Computed values

Q: What does r2SCAN give for Pt₆ZnGa (P4/mmm, #123)?
A: The Ga 4p orbital occupancy per atom is 2.2 and the E_F-referenced center of mass of the occupied Ga 4p partial DOS is -4.97 eV.

Task: estimate the r2SCAN result for VCo₅Ga₂ (I4/mmm, #139).
Answer: V 3d PDOS at E_F (states/eV/V atom) 0.97, Co 3d PDOS at E_F (states/eV/Co atom) 0.61, Ga 4s PDOS at E_F (states/eV/Ga atom) 0.023 and Ga 4p PDOS at E_F (states/eV/Ga atom) 0.10

Q: What does r2SCAN give for La₂Pd₃AuSn₄ (P-4m2, #115)?
A: The ε_2 at 3 eV excluding the intraband (Drude) term is 10 and the ε_2 at 5 eV excluding the intraband (Drude) term is 7.8.

Q: What does r2SCAN give for Sr3NiZn2 (Pnma)?
A: The d_NN(Ni–Zn) is 2.48 Å, the d_NN(Sr–Zn) is 3.12 Å and the d_NN(Sr–Ni) is 3.14 Å.